DFT results

| Crystal | Symmetry | Functional | Remark | Formation enthalpy [eV per atom] |
|---|---|---|---|---|
| GaFeN8 | P-1 | GGA-PBEsol | doubtful: two programs disagree under PBEsol | 0.40 |
| Pb2MgSnTe4 | P4mm | vdW-DF3-opt2 | - | -0.46 |
| B19 VPt | - | r²SCAN+SOC | - | -0.60 |
| Hf2NbCN2 | I4mm | r2SCAN meta-GGA | - | -1.44 |